Q: What does transition-state theory on optB88-vdW//r2SCAN+rVV10 give for pentakis(dimethylamido)tantalum adsorbed on a full inhibitor layer of acetic acid (bound by AcOH + OH* → C2H3O2* + H2O; 0.7 per nm²) on methylated amorphous SiO2 (a model of SiOCH), with 2.8 Si-CH3 and 1.4 OH per nm² (1.45 nm² cell, gas at 10 Pa) (remark: not checked against measurements; one patch of a glass that a learned potential made; the slab may have a lower form; with estimated vibrations)?
A: The log10(equilibrium coverage) of the molecularly adsorbed species at 250 °C, as a fraction of sites and with reactions neglected is -7.7.

Task: estimate the r2SCAN on r2SCAN+rVV10 geometries result for a surface O atom (bonded to H and Ga, and to Al of the adsorbate; donating an H bond to O; 0.1 Å above the adsorbate-free surface's top heavy atom) beside intact adsorbed AlMe3 on amorphous InGaZnO<sub>4</sub> surface at a coverage of 6.9 OH per nm² (at a coverage of 0.86/nm²) (remark: one small patch, and a learned potential made the glass; the surface is metastable, as it has a lower form; at best metastable, as a reacted form is lower).
Answer: Bader atomic charge q(O) in the electronic ground state -1.43 e and net Bader charge of the core-ionized oxygen atom, core-hole charge included -0.87 e